Calculated properties

[r2SCAN+U+rVV10 shifted to the HSE06 gap] CoC4O4·4H2O in C2/c: refractive index n (λ → ∞) = 1.74, high-frequency dielectric constant = 3.03, index of refraction at 589 nm = 1.80, long-wavelength birefringence = 0.364, Δn(589 nm) = 0.432, Abbe number = 16
[r2SCAN] Zr3N in R-3c: 4d-projected local density of states at the Fermi level per eV per zirconium atom = 0.88, 2p-projected local density of states at the Fermi level per eV per nitrogen atom = 0.13
[r2SCAN] orthorhombic AcBrF2 in Cmcm: energy above the ground-state hull = 22 meV atom⁻¹, crystal binding energy relative to isolated atoms = 5.50 eV atom⁻¹, crystal density = 6.49 g/cm3, ΔEf with SOC = -3.839 eV atom⁻¹
[r2SCAN] SrLaTcN4 in P21/m: mean Bader atomic volume of strontium = 18.6 Å3, mean Bader atomic volume of lanthanum = 19.4 Å3, mean Bader atomic volume of technetium = 11.5 Å3, mean Bader atomic volume of nitrogen = 17.8 Å3
[r2SCAN] monoclinic Li5TiP3 in C2/c: avg. Bader charge (Li) = 0.86 e, avg. Bader charge (Ti) = 1.57 e, avg. Bader charge (P) = -1.96 e
[r2SCAN] tetragonal Y2FePt9 in P4/mmm: mean Bader atomic volume of yttrium = 12.1 Å3, mean Bader atomic volume of iron = 9.7 Å3, mean Bader atomic volume of platinum = 18.1 Å3
[r2SCAN+rVV10] tetragonal UNI in P4/nmm: plasma energy = 0.90 eV, rms band velocity at the Fermi level = 1.23 ×10⁵ m/s, ρ0 × λ = 81.8 ×10⁻¹⁶ Ω m², smallest intraband plasma frequency = 0.21 eV, largest principal plasma frequency = 1.09 eV, electrical resistivity times electron mean free path (ρ·λ) for transport along the best axis = 56.0 ×10⁻¹⁶ Ω m²
[r2SCAN+U] triclinic CaFeV(P2O7)2 in P1: mean Bader atomic volume of calcium = 13.3 Å3, mean Bader atomic volume of iron = 10.3 Å3, mean Bader atomic volume of vanadium = 6.8 Å3, mean Bader atomic volume of phosphorus = 2.8 Å3, mean Bader atomic volume of oxygen = 16.0 Å3
[r2SCAN] KGeVS3 in P21/m: 300 K effective density of valence-band states NV = 3.2e+19 cm^-3, splitting between the top valence band and the next same-spin band = 0.44 eV, energy distance to the opposite-spin VBM = 0.14 eV
[r2SCAN+rVV10] monoclinic Tl2SbI5 in C2/m: mean Bader atomic volume of thallium = 36.4 Å3, mean Bader atomic volume of antimony = 22.9 Å3, mean Bader atomic volume of iodine = 47.3 Å3
[r2SCAN] Sr11Re4O24 in I41/a: atomic volume = 14.1 Å³ per atom
[r2SCAN+U] Dy2Co(SO4)2(TeO3)2 in P-1: single-crystal elastic constant C45 = 3.8 GPa, single-crystal elastic constant C46 = -4.1 GPa, single-crystal elastic constant C56 = 8.0 GPa
[r2SCAN+rVV10] tetragonal Tl2CuCdCl6 in I4/m: electron DOS effective mass = 5.7 m0, NC (300 K) = 3.4e+20 cm^-3, splitting between the lowest CB and the next like-spin CB = 2.96 eV, hole effective mass mh* = 2.4 m0, hole DOS mass mdh = 4.6 m0, 300 K effective density of valence-band states NV = 2.4e+20 cm^-3
[r2SCAN] V2CoRh in P4/mmm: interband ε2 at 0.5 eV = 70, interband ε2 at 0.75 eV = 41, interband ε2 at 1 eV = 35, interband ε2 at 1.25 eV = 33, interband ε2 at 1.5 eV = 40, interband ε2 at 2 eV = 33
[r2SCAN] orthorhombic ScCoIr in Imma: CIELAB lightness = 82, a* = -1, b* value = 2, C*ab = 2
[r2SCAN+rVV10] tetragonal Cs2EuAt4 in I4/mmm: absolute value of the spin moment μS at the Eu site (SOC included) = 6.91 μB